First-principles data

DFT (LDA) gives a bismuth atom occupying a tellurium lattice site (Bi_Te) in Cu4TiTe4 (No. 121) (1 in 16) a calculated max. energy gap near E_F of 0.625 eV and a calculated ε(lowest unoccupied) − ε(highest occupied) of 0.000 eV.